First-principles data

MnFeB8(110) slab (space group P2/m), 7.5 Å thick film by r²SCAN (remark: doubtful) → WF 4.9 eV